scalar-relativistic Hartree-Fock gives an isolated pair of neutral Br and Y atoms (lowest electronic state found, head-on collision, by centre-of-mass energy) (remark: not checked against measurements) a minimum internuclear distance at a collision energy of 1 eV of 1.980 Å, a minimum internuclear distance at a collision energy of 3 eV of 1.901 Å, a minimum internuclear distance at a collision energy of 10 eV of 1.726 Å, a minimum internuclear distance at a collision energy of 30 eV of 1.484 Å, a minimum internuclear distance at a collision energy of 100 eV of 1.162 Å and a minimum internuclear distance at a collision energy of 300 eV of 0.881 Å.

LAK on r2SCAN geometries predicts that an O atom (bonded to 1 In and 3 Zn; to 2 In and 2 Zn without the defect; 3.06 Å from the defect) at an O vacancy holding one H (charge +1; as H on metal; the missing O was bonded to 1 In and 3 Zn; nearest metals Zn at 1.9 Å, Zn at 2.0 Å, Zn at 2.2 Å, In at 2.4 Å and Zn at 3.0 Å) in amorphous In-Zn oxide (In:Zn = 1:1) (remark: such values missed their lab check; a learned potential made the glass) has a C_Q (e²qQ/h) of ¹⁷O of 1.85 MHz.

RPBE predicts that regular network In-O bond near the interface of a-InGaZn4O7 with an a-Al2O3 overlayer (2.0 Å into the amorphous InGaZn4O7 from interface 2, total charge 0, reaction: among the atoms of In-O + HF, a step that breaks In-O, Zn-F, Zn-O, Zn-O, O-H and Al-O and forms In-F, Zn-O, Zn-O, Zn-F, O-Al, Al-O and O-H) (remark: one path at one site in one model; a more direct path may be much lower; not checked against measurements) has an ETS relative to neutral site + HF(g) of 1.18 eV.

ωB97M-V/SMD//B3LYP-D4 predicts that the aqueous cleavage of the Ge-Si bond of GeH2(SiH3)-SiH3 (a cluster model of SiGe) by HF2⁻ with NH4⁺ (3 further explicit waters, etchant at 1 mol/L, its parts already together, direct path with no adduct) (remark: this method missed its lab check) has a ΔE_elec of the reactant complex vs. separated reactants of -24.8 kJ mol⁻¹, an electronic energy of the transition state relative to the separated reactants (Ge-F forms, Ge-Si breaks and H transfer) of 117.0 kJ/mol and a ΔE_elec of the product complex vs. separated reactants of -29.1 kJ mol⁻¹.

DFT-r2SCAN gives F diffusion in bulk bcc W (remark: this method missed its lab check) a migration barrier of the interstitial F of 0.37 eV.

transition-state theory on r2SCAN+rVV10 predicts that the reaction Si(OH)(OtBu)3 → C12H27O4Si* + H* (by O-H scission; Si(OH)(OtBu)3 = tris(tert-butoxy)(hydroxy)silane) on clean ruthenium (0001) surface (1.01 nm² surface unit cell, gas-phase pressure of 10 Pa) (remark: this method missed its lab check on sticking probabilities; crowded by its periodic images; with estimated vibrations) has a lg(r_net / s⁻¹) per site, competing pathways excluded, T = 150 °C of 4.2, a lg(r_net / s⁻¹) per site, competing pathways excluded, T = 250 °C of 4.2, a lg(r_net / s⁻¹) per site, competing pathways excluded, T = 350 °C of 4.1 and a lg(r_net / s⁻¹) per site, competing pathways excluded, T = 450 °C of 4.1.

r2SCAN on r2SCAN+rVV10 geometries gives a surface Mo atom (bonded to O and 10 Mo, and to Cl of the adsorbate; 1.1 Å below the adsorbate-free surface's top heavy atom; one of 2 alike) beside reacted BCl3 (split into BCl2 (on Mo and O) and Cl (on Mo)) on Mo(110) surface with a 1/2 ML (2×1) oxygen overlayer in threefold sites (surface concentration Γ = 0.89 nm⁻²) (remark: other products may be lower) a net Bader charge of the molybdenum atom in the ground state of 0.49 e, a final-state Bader charge of Mo, including the core-hole charge of 0.05 e and a spread of the Mo 3d5/2 initial-state shifts across like atoms (highest minus lowest) of 0.12 eV.

RPBE//r2SCAN+rVV10 predicts that the reaction OH(surface) + 1/2 F2(g) → F(surface) + 1/2 O2(g) + 1/2 H2(g) on hydroxylated monoclinic ZrO2(-111), with 4.5 bridging OH per nm², after replacing 1.5 OH per nm² by F (1.33 nm² cell) (remark: not checked against measurements) has a mean reaction energy between zero coverage and this coverage of -0.95 eV.

CCSD(T)//ωB97X-D3(BJ) gives gaseous GaCl3(AsH3) (name: (arsine)trichlorogallium) (remark: not checked against measurements) an IE_v of 10.94 eV, a VEA of 0.29 eV, an AEA to a weakly bound anionic complex of fragments of 1.50 eV and a vertical detachment energy (VDE) of the anion as a loosely bound fragment complex of 3.35 eV.

r2SCAN+rVV10 predicts that Mg/Zr co-doped zinc-blende AlN (25% Mg and 25% Zr, as fractions of cation sites) (zero external stress, random alloy modelled by one Al24Mg12Zr12N48 SQS) (remark: not checked against measurements) has an energy above the wurtzite phase of 101.6 meV per formula unit.

scalar-relativistic PBE0 predicts that an isolated pair of neutral Rh and Lu atoms (lowest electronic state found, relative to the separate atoms) (remark: not checked against measurements) has an interaction energy at a separation of 1.4 Å of 24.42 eV, an interaction energy at a separation of 1.5 Å of 12.50 eV, an interaction energy at a separation of 1.6 Å of 5.156 eV, an interaction energy at a separation of 1.8 Å of -1.901 eV and an interaction energy at a separation of 2 Å of -4.085 eV.

PBEsol with a finer k-mesh on r2SCAN+rVV10 geometries predicts that a shorted capacitor of polar (Pca21) Hf0.5Zr0.5O2 (001) between N-ended MoN(0001) electrodes (8 cation planes thick, ordered alloy, NiAs-type MoN strained to fit the film, abrupt single-domain model, polarization counted from cubic fluorite) (remark: the same calculation in HSE06 missed its lab check; the electrode is strained by up to 8.1%; an electrode reconstructed) has a conduction-band offset from the electrode Fermi level (P away from the interface) of 2.36 eV, an electron injection barrier at the electrode to which the polarization points of 2.71 eV, a hole Schottky barrier height with polarization pointing away from the interface of 1.70 eV and a Schottky barrier for holes ΦBp (P toward the contact) of 1.35 eV.

r2SCAN on r2SCAN+rVV10 geometries predicts that a surface Si atom (bonded to H and 2 Si, and to Cl of the adsorbate; level with the adsorbate-free surface's top heavy atom) beside reacted SnCl4 (split into Cl3Sn (on Si) and Cl (on Si)) on H-terminated Si(100)-(2×1) (one H per dimer atom) (surface concentration Γ = 0.85 nm⁻²) (remark: other products may be lower) has a net Bader charge of the silicon atom in the ground state of 1.14 e and a final-state Bader charge of Si, including the core-hole charge of 0.20 e.

r2SCAN-D4/SMD//B3LYP-D4 with 12 explicit outer waters gives the aqueous half-reaction [FeCl3(H2O)3] + e⁻ ⇌ [FeCl3(H2O)3]⁻ (remark: the method's mean absolute error on like measurements is 0.30 V) a standard half-cell reduction potential versus SHE of 0.17 V.

ωB97X-D3(BJ) gives gaseous MoF4 (name: molybdenum tetrafluoride) a Hirshfeld partial charge on molybdenum of 1.01 e, a net charge on each F atom from Hirshfeld population analysis of -0.25 e, a Hirshfeld ρs(Mo) of 1.60 and a spin population (Hirshfeld) of each fluorine atom of 0.10.

PBE0-D3(BJ) predicts that gaseous Os(CO)4 has a total dipole moment of 1.18 D, a HOMO energy, E_HOMO of -6.64 eV, a calculated E_gap (HOMO-LUMO) of 3.41 eV, a zero point energy of 88.6 kJ mol⁻¹, a S°(298 K) of 401 J/(mol K) and a harmonic vibrational frequency of the most intense IR band of 2094 cm⁻¹.